Within DFT-PBE, IrLi (P-6m2) is found to have a ρλ along the c-axis of 656.2 10⁻¹⁶ Ω m².
Within DFT-PBE, zinc tin nitride (R3m) is found to have a mean atomic volume of 14.1 Å³ per atom.
fluorite-type cobalt disilicide (Fm-3m) (under +3% shear between [001] and [110]) was studied in GFN1-xTB (tight binding) (remark: without LO-TO splitting), where its ω_max(Γ) equals 341 1/cm.
Within PET-OMat-S (machine-learned potential), DyFePd4 (P-6m2) (remark: without LO-TO splitting) is found to have an ω_max(Γ) of 271 1/cm.
Within PET-OMat-S (machine-learned potential), Al4Zn (R-3m) (remark: without LO-TO splitting) is found to have an ω_max(Γ) of 302 1/cm.
Within DFT-PBE, C3NbTaW (P-62c) is found to have a D_calc of 11.56 g/cm^3, a mean nearest-neighbor separation of 2.132 Å, a cell length a of 5.270 Å and a c-axis lattice parameter of 5.896 Å.
Within DFT (LDA), O6Si2Sn (C2) is found to have a theoretical smallest direct gap of 3.433 eV.
NiPdSi (P-62m) was studied in LAK, where its density of states within about 0.2 eV of the Fermi energy equals 0.227 states/eV per atom.